* Y3O (R-3c, #167): PET-OMAD-S (machine-learned potential) volume 22 Å³ per atom